WSn3S8 (R-3m), -2.4% biaxial strain in the (0001) plane, other dimensions held by GGA-PBE => mean distance to the nearest neighbour 2.498 Å, shortest distance from W to its first shell of neighbours 2.420 Å, longest distance from W to its first shell of neighbours 2.420 Å
TlI (Cmcm) by r2SCAN+rVV10 => energy of formation -0.92 eV/atom; vs experiment: formation enthalpy = -123.8 kJ/mol (298 K)